Q: What does r²SCAN+rVV10//rev-vdW-DF2 give for the reaction Cu(Me-amd)* → Cu* + Me-amd* on Al-terminated θ-CuAl2(001) precovered with 2.7 CH3CH(CH2)CH3 per nm² (1.46 nm² cell, Me-amd: N,N'-dimethylacetamidinate) (remark: the same calculation in rev-vdW-DF2 missed its lab check on clean surfaces' barriers; the saddle has no imaginary mode on a rigid slab; the surface itself rearranges; the search may have missed a lower arrangement of the layer; the clean surface was searched harder than the layer)?
A: The energy of the transition state less that on the clean surface, both relative to the gas is -0.44 eV.

Task: estimate the optB88-vdW//rev-vdW-DF2 result for the reaction Si2H6* + I* → SiH3SiH2* + HI* on Si-terminated Mo3Si(110) precovered with 5.9 I per nm² (1.35 nm² cell) (remark: the same calculation in rev-vdW-DF2 missed its lab check on clean surfaces' barriers; the barrier may be too high, as the path starts above the reactants' lowest state; the layer rearranges into a higher form than its reference, and a lower one may exist; it binds differently on the clean surface).
Answer: energy of the transition state less that on the clean surface, both relative to the gas 2.51 eV

Task: estimate the rev-vdW-DF2 result for the reaction CH3CH2I* → CH3CHI* + H* on Ru(0001) precovered with 4.9 C2H5 per nm² (1.02 nm² cell) (remark: this method missed its lab check on clean surfaces' barriers; the layer has a lower arrangement that the search missed; the barrier may be too high, as the path starts above the reactants' lowest state; the layer rearranges into a higher form than its reference, and a lower one may exist; the search may have missed a lower arrangement of the layer; a reactant or product has no intact minimum; the clean surface's value is doubtful).
Answer: energy of the transition state less that on the clean surface, both relative to the gas 1.90 eV

Task: estimate the r²SCAN+rVV10//rev-vdW-DF2 result for the reaction Sc(N(CH3)2)3* → Sc(CH3NCH2)(N(CH3)2)2* + H* on Al/Sc-terminated Al3Sc(111) precovered with 3.4 CH3CH(CH2)CH3 per nm² (2.03 nm² cell) (remark: the same calculation in rev-vdW-DF2 missed its lab check on clean surfaces' barriers; it binds differently on the clean surface).
Answer: energy of the transition state less that on the clean surface, both relative to the gas 2.53 eV